First-principles data

Within PBEsol on rescaled r2SCAN geometries, Br_i diffusion in tantalum in Im-3m (remark: not checked against measurements) is found to have a 3D migration energy barrier Em without zero-point correction of 0.69 eV and an Em for 3D diffusion (incl. r2SCAN ZPE) of 0.67 eV.
Cl_i diffusion in tungsten disilicide in I4/mmm was studied in r2SCAN+rVV10 on rescaled r2SCAN geometries (remark: not checked against measurements), where its 3D migration energy barrier Em without zero-point correction equals 1.96 eV and its Em for 3D diffusion (incl. r2SCAN ZPE) equals 1.93 eV.
F_i diffusion in zirconium in P6_3/mmc was studied in RPBE on rescaled r2SCAN geometries (remark: not checked against measurements), where its 3D migration energy barrier Em without zero-point correction equals 1.06 eV and its Em for 3D diffusion (incl. r2SCAN ZPE) equals 1.06 eV.
Within r²SCAN, Br migration by the interstitial mechanism in VSi2 in P6222 (at rest Br takes a site of Si and pushes that atom out) (remark: not checked against measurements; the lowest interstitial has a host atom off its site, which may take a high barrier to reach; in the undisturbed crystal it would dissolve less, bind to vacancies much more strongly and perhaps move faster; the small cell strains the saddle, raising its energy) is found to have a 3D migration energy barrier Em without zero-point correction of 1.86 eV and an activation barrier for 3D migration including zero-point vibrational energy of 1.86 eV.
Within r²SCAN, I_i diffusion in ruthenium aluminide in Pm-3m (resting state: I_Al + kicked-out Al) (remark: not checked against measurements; the lowest interstitial has a host atom off its site, which may take a high barrier to reach; the small cell strains the interstitial, raising its energy; the small cell strains the saddle, raising its energy; reaching this path from the most stable site may cost more) is found to have a 3D migration energy barrier Em without zero-point correction of 1.64 eV and an activation barrier for 3D migration including zero-point vibrational energy of 1.63 eV.
Within r2SCAN+rVV10 on rescaled r2SCAN geometries, P_i diffusion in zirconium disilicide in Cmcm (resting state: P_Si + kicked-out Si) (remark: not checked against measurements; a lower path may have been missed) is found to have a 3D migration energy barrier Em without zero-point correction of 2.72 eV and an Em for 3D diffusion (incl. r2SCAN ZPE) of 2.73 eV.
I_i diffusion in titanium monosilicide in Pnma (resting state: I_Si + kicked-out Si) was studied in RPBE on rescaled r2SCAN geometries (remark: not checked against measurements; the lowest interstitial has a host atom off its site, which may take a high barrier to reach; in the undisturbed crystal it would dissolve less, bind to vacancies much more strongly and perhaps move faster; the small cell strains the interstitial, raising its energy; the small cell strains the saddle, raising its energy), where its 3D migration energy barrier Em without zero-point correction equals 2.33 eV and its Em for 3D diffusion (incl. r2SCAN ZPE) equals 2.32 eV.
F_i diffusion in tungsten carbide in P-6m2 (pathway passes through substitutional F on the C site, with the C atom kicked out) was studied in RPBE on rescaled r2SCAN geometries (remark: not checked against measurements; a lower path may have been missed), where its 3D migration energy barrier Em without zero-point correction equals 3.26 eV and its Em for 3D diffusion (incl. r2SCAN ZPE) equals 3.21 eV.
O_i diffusion in platinum dialuminide in Fm-3m was studied in PBEsol on rescaled r2SCAN geometries (remark: not checked against measurements; the lowest interstitial has a host atom off its site, which may take a high barrier to reach; in the undisturbed crystal it would dissolve less, bind to vacancies more strongly and perhaps move faster; reaching this path from the most stable site may cost more), where its 3D migration energy barrier Em without zero-point correction equals 0.89 eV and its Em for 3D diffusion (incl. r2SCAN ZPE) equals 0.87 eV.